First-principles data

GdPtZn [Pnma] / GGA-PBE / theoretical density: 11.46 g/cm3 / energy above the lowest-energy combination of other phases: -64 meV/atom / cohesive energy of the solid: 4.38 eV per atom / density of states at the Fermi energy: 0.69 per eV per atom
InLiSe₂ [No. 115] / r²SCAN / theoretical density: 4.44 g/cm3 / energy above the lowest-energy combination of other phases: 5 meV/atom / cohesive energy of the solid: 3.30 eV per atom [measured: InLiSe2 (orthorhombic, Pna21): density 4.47 g/cm³]